crystal; space group; system; functional; remark; result
orthorhombic ZrPd₇As₂; Fmmm, #69; Au-on-Pd substitution (12-fold site), 1 in every 21 substituted; r²SCAN; -; substitution energy 0.7 eV
tetragonal NaLiMnBr₄; I4̄, #82; -; r²SCAN; -; energy of formation -1.6 eV per atom
monoclinic Cs₂U₂HfTiTe₁₀; P2/m, #10; -; MVS; -; net moment 0.3 μB per atom
tetragonal Ba₂CoN₂; I4/mmm, #139; (001) face, 6.3 Å thin film; r²SCAN; doubtful; orbital moment of the most magnetic element 0.105 μB